Simulation summary

Crystal	Symmetry	System	Method	Result
GeSi2	Imm2	at 0.5 GPa	r2SCANh	calculated direct band gap 1.746 eV
RuBiO₃	P4mm	-	rev-vdW-DF2	average volume per atom 12.8 Å³ per atom
FeBN₂	P-3m1	at a pressure of 2 GPa	rev-vdW-DF2	unit-cell parameter a 2.607 angstrom; c-axis lattice parameter 12.67 angstrom; density 4.216 g/cm^3; average nearest-neighbor distance ⟨d_NN⟩ 1.618 angstrom; minimum first-shell distance around Fe 1.731 angstrom; maximum distance from Fe to its first-shell neighbors 1.731 angstrom
TiTaCSn	P3m1	-	DFT-PBEsol	heat of formation 0.60 eV per atom
ordered ZrS₀.₂₅Se₁.₇₅	C2	-	DFT (LDA)	heat of formation -1.01 eV per atom
Sc₄YN₅	Immm	(001) plane strained biaxially by +1.6%, remaining dimensions unchanged	DFT-r2SCAN	E_strain 8.952 meV/atom; average in-plane stress (σ_xx + σ_yy)/2 (tensile > 0) 7.519 GPa
ordered NiGe₀.₁₂₅Si₀.₈₇₅	Pm	[100] axis strained uniaxially by +4.5%	DFT-PBE	maximum distance from Si to its first-shell neighbors 2.726 angstrom; average strain perpendicular to the loading direction -1.758 %
NiFeTe₂	P-3m1	biaxial ε_∥ = -1.5%, (10-10) plane	MACE-MPA-0 (machine-learned potential)	average volume per atom 18.3 Å³ per atom